Simulation summary

| formula | system | theory | remark | binding energy (positive if bound) relative to interstitial H 5.1 Å into the amorphous SiO2 (Fermi level at mid-gap of monolayer MoS2) [eV] |
|---|---|---|---|---|
| an O vacancy with added H near the interface of amorphous SiO2 on monolayer MoS2 | 1.8 Å into the amorphous SiO2 from interface 1 | HSE06+D3(BJ) | one site in one model; not checked against measurements | 1.27 |